HSE06 ΔSCF on r²SCAN+rVV10 geometries run on α-cristobalite SiO2(101) with 4.9 Q³ silanols/nm², O atom (in C3H11HfO3Si; bonded to Si and Hf) of the adsorbed product of the step Hf-O-H* + SiMe3(NMe2) → Hf-O-SiMe3* + HNMe2 (earlier: HfCl4 binds at O-H and loses Cl as HCl, then H2O replaces the grafted group's Cl with OH, releasing HCl (three times)), surface concentration Γ = 0.61 nm⁻² (remark: not checked against measurements; the product may have lower forms) finished: core-level O 1s binding-energy shift (relative to O bonded to 2 H in gaseous H2O) = -3.38 eV
HSE06 ΔSCF on r²SCAN geometries run on low-density a-InGaZnO4 (ρ = 4.75 g/cm³), hydroxyl's O at interstitial H (charge -1; with two electrons trapped on metals) (remark: a learned potential made the glass; without the cell's charged background, about 0.2 eV higher per unit of positive charge; some sites may ionize in a larger cell; some sites include a lasting rearrangement of the glass; most sites are probably less stable than at charge +1) finished: core-level O 1s binding-energy shift (relative to its element's mean in the defect-free film, mean over 32 sites) = 1.07 eV, core-level O 1s binding-energy shift (relative to its element's mean in the defect-free film, lowest of 32 sites) = -0.16 eV, core-level O 1s binding-energy shift (relative to its element's mean in the defect-free film, highest of 32 sites) = 2.10 eV, core-level O 1s binding-energy shift (relative to its element's mean in the defect-free film, mean over the 4 sites where it's bonded to 2 In and 1 Zn) = 1.27 eV, core-level O 1s binding-energy shift (relative to its element's mean in the defect-free film, mean over the 6 sites where it's bonded to 1 In and 1 Ga) = 0.82 eV, core-level O 1s binding-energy shift (relative to its element's mean in the defect-free film, mean over the 5 sites where it's bonded to 1 In, 1 Ga and 1 Zn) = 1.44 eV